Computed values

WC run on AgNi8PdSr2 [P-6m2, No. 187] (remark: doubtful) finished: net spin moment = 0.33 μ_B/atom
optPBE-vdW run on Na2OsRuF12 [C2] finished: net spin moment = 0.38 μ_B/atom
DFT (LDA) run on Mn5Cr3Co4Ge4 [P-43m] (remark: doubtful) finished: net spin moment = 0.57 μ_B/atom
DFT-PBEsol run on CoNiZnGe [F-43m] finished: net spin moment = 0.17 μ_B/atom
PBEsol+SOC run on (010) Ag2Se4Tl2U surface [C2/m, No. 12], thickness t = 6.3 Å finished: net spin moment = 0.04 μ_B/atom
DFT-HSE06 run on (110) Hf3Ir2Mn surface [P4/mmm, No. 123], thickness t = 4.6 Å finished: net spin moment = 0.50 μ_B/atom
LDA+SOC run on MnPt2Cu6 [C2/m], (100) surface, 5.3 Å film (remark: not the ground state) finished: net spin moment = 0.47 μ_B/atom
DFT-r2SCAN run on Fe2Ir2Pt3Rh2 [Cm, No. 8] (remark: not the ground state) finished: net spin moment = 0.97 μ_B/atom